Crystal; Symmetry; Case; Functional; Remark; Result
monoclinic ZrO2; P21/c; Ge on Zr's site next to N on O's site, in its lowest form at each charge; r²SCAN; not checked against measurements; "trace of the relaxation volume tensor for q = -1, EF at the VBM 2.7 Å³; Ω_rel for q = -1 with EF at the conduction-band minimum 2.6 Å³; rate of change of the formation energy with equibiaxial tensile strain in (001), charge -1, Fermi level at the top of the valence band 36 meV/%; dE^f/dε under [100] uniaxial tension, charge state -1, EF = EV -82 meV/%"
Mo–O bond scission in MoO₂(OH)-OMoO₂OH, a molecular model of MoO₃, via acidic hydrolysis with H₃O⁺ in water; -; 1 extra explicit H2O, 1 M etchant, hydrolysis; PBE0-D3(BJ)/SMD//B3LYP-D4; "this method missed its lab check; rough, as its top isn't a saddle; the metal has fewer neighbors than in many solids, so may react far more easily than its film; the metal may hold too few waters; with so few waters the barrier may be far off; ωB97M-V's barriers on metals are below measured ones; forms with a further bridge, which can be much lower, were left out"; "ΔG‡ at 25 °C (maximum rise in G from the reactants or any prior minimum) 56.1 kJ/mol; base-10 logarithm of the per-bond Eyring rate in s⁻¹ at 25 °C and an etchant concentration of 1 mol L⁻¹ 3.0"
wet-chemical oxidation of the Si-H bond of SiF₃-H by H₂O₂ with added HCl in aqueous solution; -; stepwise oxidation mechanism, with 3 additional explicit waters, etchant as a preformed complex at 1 M; r²SCAN-D4/SMD//B3LYP-D4; "this method missed its lab check; the change with temperature is unreliable"; log10 of the pseudo-first-order Eyring rate constant per bond in s⁻¹ at 80 °C and 1 mol/L preassociated etchant 4.8
monoclinic HfO2; P21/c; N on O's site next to Sc on Hf's site, charge -1, spin 1/2, on the O site with 4 Hf at a mean 2.20 Å, about C1 symmetry, nucleus: O with 2 Hf at 2.04 to 2.10 Å and 1 Sc at 2.07 Å, 2.63 Å from the atom with the most spin, mean of 2 alike; r²SCAN on HSE06 geometries; "this charge is never the stable one; in a test radical the isotropic part was over 25% off the all-electron value"; "¹⁷O Fermi contact term -15.6 MHz; ¹⁷O dipolar hyperfine coupling T (A∥ = a_iso + 2T) -6.89 MHz"
HCOOH* → HCOO* + H* on Ru(0001) precovered with 1.3 hfac nm⁻²; -; 1.59 nm² cell, hfac: hexafluoroacetylacetonate; harmonic transition-state theory on optB88-vdW//rev-vdW-DF2; "the same calculation in rev-vdW-DF2 missed its lab check on clean surfaces' barriers; any barrier to entering the layer is left out"; log₁₀ of the reaction probability per gas-surface collision at 300 °C, without blocking by the layer 0.0
hafnium mononitride (HfN); Fm3̄m; suspended (111)-oriented film, 0.65 nm in thickness,, 5-layer slab, Hf-terminated on both sides; RPBE on rescaled r²SCAN geometries; this method missed its lab check on elements' work functions; work function 4.32 eV
hydroxylated anatase TiO2(001), with 4.7 terminal OH per nm²; -; reaction O-H* + TiCp(NMe2)3 → O-Ti(NMe2)3* + CpH (first ligand exchange), 1.28 nm² cell; r²SCAN+rVV10; "this method missed its lab check on barriers; a barrierless path may exist; a lower path may exist"; relative energy of the transition state (zero = separated reactants) 0.23 eV
amorphous Ga-Zn oxide (Ga:Zn = 5:1); -; "O atom (bonded to 2 Ga and 1 Zn; 3.70 Å from the defect) at an O vacancy holding two H (charge +2; as one H on metal and a hydroxyl; the missing O was bonded to 3 Ga; nearest metals Ga at 1.6 Å, Ga at 2.6 Å, Ga at 3.0 Å, Ga at 3.3 Å and Ga at 3.3 Å)"; r²SCAN; "such values missed their lab check; a learned potential made the glass"; "¹⁷O QCC (C_Q) 5.15 MHz; asymmetry parameter of the nuclear quadrupole interaction 0.31"
low-cristobalite SiO₂(101) carrying 4.9 single (Q³) SiOH groups per 100 Å²; -; "reaction Mg-O-H* + Sn(NMe2)4 → Mg-O-Sn(NMe2)3* + HNMe2 (next cycle's ligand exchange; following O-H* + MgCp2 → O-Mg(C5H5)* + CpH and then O-Mg(C5H5)* + H2O → O-Mg(OH)* + CpH; the grafted Mg is bonded to two O and one OH of the surface), 1.63 nm² supercell"; r²SCAN+rVV10; "the reference surface relaxed to a lower form; the starting fragment isn't quite the equation's"; "E_HOMO − E_vac of the slab before the reaction step -7.04 eV; vacuum-aligned lowest empty level of the slab before the surface reaction -1.30 eV; E_HOMO − E_vac of the slab after the reaction step with any gaseous product removed -4.82 eV; vacuum-aligned lowest empty level of the slab after reaction and purge of any gaseous product -1.44 eV"
reaction Si2Cl6* → 2 SiCl3* on Si/Ti-terminated C54-TiSi2(131) (axes a < b < c); -; -; harmonic transition-state theory on r²SCAN+rVV10//rev-vdW-DF2; "the same calculation in rev-vdW-DF2 missed its lab check on barriers; the path may rise further; only an estimate, as no saddle converged"; "log10 of the forward rate constant in s⁻¹ at 200 °C 7.4; log10 of the forward rate constant in s⁻¹ at 300 °C 8.3; log10 of the forward rate constant in s⁻¹ at 400 °C 9.0; base-10 logarithm of the per-site reverse rate constant in s⁻¹ at 300 °C and unit coverages -16.8; log10 of the reaction probability per incident gas molecule at 300 °C 0.0"
amorphous Al₂O₃ surface at a coverage of 7.2 OH per nm²; -; N atom (bonded to 2 C and Mo, and to Al of the surface) of intact adsorbed Mo(NtBu)2(NMe2)2, coverage = 0.45/nm2; r²SCAN on r²SCAN+rVV10 geometries; "one small patch, and a learned potential made the glass; the surface is metastable, as it has a lower form; at best metastable, as a reacted form is lower; a bond of the surface opens"; "atoms-in-molecules (AIM) charge on N in the ground state -1.33 e; Bader charge on core-ionised N, counting the hole's positive charge -1.24 e; adsorbate's uptake of Bader electrons in response to core ionisation (overstates the charge transfer) 0.12"
gaseous Mo(NtBu)2(OH)2; -; name: bis(tert-butylimido)dihydroxomolybdenum; binary-encounter-Bethe (BEB) theory on G0W0 levels//ωB97X-D3(BJ); not checked against measurements; "σ_max (total electron-impact ionization) 37.1 Å²; E(σ_max) for electron-impact ionization 76 eV"
SiClI₂* on Si-terminated HfSi(210) (cell axes b < c < a); -; -; r²SCAN+rVV10//rev-vdW-DF2; "the same calculation in rev-vdW-DF2 missed its lab check; some starts fell apart, so it may be short-lived"; formation energy relative to HCl(g), SiH₄(g), HI(g) and H₂(g) -4.61 eV
pristine W(110); -; "surface W atom (bonded to H and 10 W; level with the adsorbate-free surface's top heavy atom; one of 2 alike) beside the adsorbed product of the step NH3 → NH2* + H* (NH3 dissociates at a bond to H), coverage = 0.88/nm2"; r²SCAN+rVV10; the product may have lower forms; "d_W-H 1.90 angstrom; shortest W–W bond length 2.66 angstrom; longest W–W bond length 3.25 angstrom"
clean Si(001)-2×1, strained by −1.5% in its plane; -; neutral As atom on Si's site, 2.29 nm² supercell; rev-vdW-DF2//r²SCAN+rVV10; "r2SCAN+rVV10 missed its lab check; a carrier lies partly on the slab's underside; may include the trapping of the dopant's carrier"; "segregation energy from the ninth atomic layer to the top atomic layer (negative if favourable) -1.21 eV; E_seg(9→2), negative if favourable -0.28 eV; energy to move the atom from the ninth to the third atomic layer in the trough between dimer rows, negative if favourable -0.09 eV; energy to move the atom from the ninth to the third atomic layer below a dimer row, negative if favourable -0.29 eV; E_seg(9→4, between dimer rows), negative if favourable -0.13 eV; E_seg from layer 9 to layer 4 under a dimer row, negative if favourable -0.34 eV"
amorphous HfAl2O5; -; one triplet O2 molecule, at one cell's lowest site, centred 1.35 Å from the nearest atom of the undisturbed glass, closest contact O to Al 2.11 Å, at rest; r²SCAN+rVV10; "a learned potential made the glass; bonds of the glass change; the search can miss sites where the gas takes an electron or reacts"; "rigid-host harmonic ω_max of the guest 1500 cm-1; 2nd largest harmonic wavenumber of the guest species with the host immobilized 350 cm-1; ω_harm of the guest (3rd highest mode, fixed host) 230 cm-1; harmonic vibrational frequency of the guest's 4th highest mode with the glass atoms frozen 200 cm-1; harmonic vibrational frequency of the guest's 5th highest mode with the glass atoms frozen 150 cm-1; harmonic vibrational frequency of the guest's 6th highest mode with the glass atoms frozen 130 cm-1"
beta-Ga2O3; C2/m; Cd on Ga's site, charge +1, spin 1, on the Ga site with 6 O at a mean 2.00 Å, about Cs symmetry, nucleus: O with 3 Ga at 1.88 to 2.04 Å and 1 Cd at 2.20 Å, 2.78 Å from the atom with the most spin, mean of 2 alike; HSE06; -; "¹⁷O Fermi contact term -9.27 MHz; ¹⁷O dipolar hyperfine coupling T (A∥ = a_iso + 2T) -9.16 MHz; CQ(¹⁷O) -2.11 MHz; nuclear quadrupole coupling asymmetry η 0.16; Voronoi atomic spin population ρ 0.105 electrons; atomic s spin population ρs (PAW sphere) 0.003 electrons"
diamond (carbon); -; substitutional gadolinium, charge state -1; PBEsol (partly with r²SCAN force constants) + T-matrix; "not checked against measurements; from a small supercell, whose images affect the defect strongly"; lowest resonant phonon-scattering frequency, sharp or broad, from the scattering phase shifts 3.1 THz
interstitial O near the interface of amorphous SiO2 on amorphous InGaZnO4 (model 2); -; 1.9 Å into the amorphous SiO2 from interface 2, bonded to 1 O at charge +1, bonded to 1 In + 1 Si at charge -2; HSE06; "one site in one model; a metastable level; includes a wider rearrangement of the stack; the defect moves or rebonds away from this site; not converged with the cell's size; this method missed its lab check"; "ε(-1/-2) − E_VBM, a-SiO₂ 1.96 eV; E_CBM(a-SiO₂) − ε(-1/-2) 5.51 eV"
monoclinic arsenic(III) selenide; -; arsenic-site vanadium, Wyckoff position 4e, coordinated by 3 Se at 2.42 Å on average; r²SCAN+rVV10; -; "unpaired electron number in the q = +1 state 1; unpaired electron number in the q = 0 state 2; unpaired electron number in the q = -1 state 3; m_loc(V), q = +1, PAW-sphere projection 1.23 μB; m_loc(V), q = 0, PAW-sphere projection 1.95 μB; m_loc(V), q = -1, PAW-sphere projection 2.49 μB"
bare Mo(110) surface; -; gain peak (mostly the symmetric C-H stretch of CH3 bonded to Al) in the infrared difference spectrum (after less before, reacting groups only, field normal to the surface, 20 cm-1 line width) of the step AlHMe2 → AlMe2* + H*, cell area 1.1 nm²; r²SCAN+rVV10; "not checked against measurements; the product may have lower forms"; per-cell gain in infrared absorption intensity, given as that of one equally tall line 6.7 km/mol
amorphous gallium-zinc oxide (1:5 Ga:Zn); -; "O atom (bonded to 1 Ga and 2 Zn; 3.81 Å from the defect) at interstitial H (charge -1; as H on metal; nearest metals Zn at 1.6 Å, Zn at 1.8 Å, Zn at 3.1 Å, Zn at 3.2 Å and Ga at 3.3 Å)"; r²SCAN; "not checked against measurements; a learned potential made the glass; usually not the lowest form at this charge; without the cell's charged background, about 0.2 eV higher per unit of positive charge; with the core hole its sign may differ"; "initial-state O 1s core-level shift (CLS) from the mean O binding energy in the defect-free film -0.47 eV; initial-state oxygen 1s core-electron binding energy minus that of the same atom without the defect 0.03 eV"
Si vacancy near the nitrided SiO₂/4H-SiC interfaces on both polar faces; -; 3.2 Å into the 4H-SiC from interface 1, the Si face, (0001), of 4H-SiC against nitrided SiO2, at a site bonded to 4 C; HSE06; "one site in one model; the defect moves or rebonds away from this site; a broken-symmetry spin state; this method missed its lab check"; Hubbard U of the defect level, U_eff, with q = -1 as the middle charge state -0.11 eV
H-capped Ge(100)-(2×1) dimer surface, one H per dimer atom, after Br substitution of 1.6 H per square nanometre; -; 1.28 nm² surface cell; r²SCAN+rVV10; from a provisional projection; "baseline mean ICOHP per surviving Ge–Ge back bond, prior to modification, surface Ge that goes on to bond 1 added Br -5.08 eV; avg. ICOHP (Ge–Ge back bonds, intact), after modification, surface Ge bound to 1 added Br -5.02 eV"